DFT results

crystal, case, method, remark, ¹⁷O isotropic hyperfine coupling constant [MHz], principal value of A(¹⁷O) with the smallest magnitude [MHz], intermediate-magnitude principal value of the ¹⁷O hyperfine tensor [MHz], ¹⁷O hyperfine principal value (largest in magnitude) [MHz]
amorphous In-Ga-Zn oxide (In:Ga:Zn = 1:4:1), "O atom (neighbours Ga at 1.80 Å (which has 4 O), Ga at 1.83 Å (4 O), In at 2.32 Å (4 O); 2.3 Å from the defect) at an O vacancy (charge +1; the missing O was bonded to 1 In and 2 Ga; nearest metals In at 1.2 Å, Ga at 2.6 Å, Ga at 3.1 Å, Ga at 3.3 Å and Zn at 3.4 Å)", LAK on r2SCAN geometries, not checked against measurements; a learned potential made the glass; this form is never the stable one in HSE06, -70.0, -59.9, -60.4, -89.8
a-Ga-Zn-O (cation ratio Ga:Zn = 1:2), "O atom (neighbours Ga at 1.87 Å (which has 3 O), Zn at 1.94 Å (4 O), Zn at 1.98 Å (4 O), Zn at 2.21 Å (4 O); 3.04 Å from the defect) at an O vacancy (charge +1; the missing O was bonded to 2 Ga and 1 Zn; nearest metals Ga at 1.7 Å, Zn at 1.9 Å, Zn at 2.5 Å, Ga at 3.2 Å and Zn at 3.6 Å)", HSE06 on r2SCAN geometries, not checked against measurements; a learned potential made the glass; this form is never the stable one in HSE06, -41.8, -31.3, -31.6, -62.5